First-principles data

crystal, symmetry, case, functional, remark, calculated VBM–CBM gap [eV]
Mg1 Mn1 Ru2, "R-3m, #166", -, HSEsol, -, 0.00
Hg3Zn3SSe5, P3m1, +1.2% biaxial strain in the (0001) plane, HSE, -, 0.59
Pb4 S3 Se2 Sn1, "I4/mmm, #139", +3.6% biaxial strain parallel to (110), GGA-PBEsol, doubtful: the gap is so narrow that the bands may be crossed or inverted, 0.13
C18H12N2O2, C2, at 6 GPa, HISS, -, 3.70
Mo6 Nb1 Ta5, "Immm, #71", under 3 GPa, HSE, -, 0.00
Pt3 Si4, "C2/m, #12", -, HSE, -, 0.00
Hf1 In2 O7 Si1, "Cm, #8", "ε_[001] = +1.6%, uniaxial", HSE, -, 4.49
La1 Mn1 N1 Si1, "P4/nmm, #129", spin polarisation off, HSE, -, 0.00
CoPd7, Fm-3m, on the lattice of CoFe7, TM, -, 0.00
Hg4 Se2 Te3 Zn1, "C2/m, #12", -, OFR2, -, 0.00
HfSnPt2Se8, P2/m, +1.5% biaxial strain in the (001) plane, rev-vdW-DF2, -, 0.00
Hg1 O7 V2 Zn1, "C2/m, #12", "C2 site ordering, fraction of unlike pairs = 67%", HSE, -, 3.04